DFT results

We ran r2SCAN+rVV10 on the etch step (*Si)2(*SiH)SiH + H2O(g) → (*Si)2SiH(OH) + *SiH2 (H2O breaking the Si-Si dimer bond) on Si(100)-(2×1) passivated with one H per dimer atom (two per dimer) (periodic surface cell, 1.18 nm² in area) (remark: this method missed its lab check on barriers) and found that its activation barrier (from the adsorbed state) is 1.36 eV, its transition-state energy (relative to the separated reactants) is 1.11 eV, its reverse barrier is 1.90 eV and its overall barrier (largest rise from any state to a later one) is 1.36 eV.
When the reaction O-H* + HfCp2Me2 → O-Hf(C5H5)Me2* + CpH (HfCp2Me2 = bis(cyclopentadienyl)dimethylhafnium) on methylated amorphous SiO2 with 2.8 × 10¹⁴ Si-CH3/cm² and 1.4 × 10¹⁴ OH/cm² (SiOCH model) (1.45 nm² of surface per supercell) is calculated with optB88-vdW//r2SCAN+rVV10 (remark: r2SCAN+rVV10 missed its lab check on barriers; one patch of a glass that a learned potential made; the slab may have a lower form), the activation barrier (from the adsorbed state) is 1.08 eV and the transition-state energy (relative to the separated reactants) is 0.15 eV.